DFT results

## BeB2S4 (I-42m)
r2SCAN results
mean atomic volume: 14 Å³/atom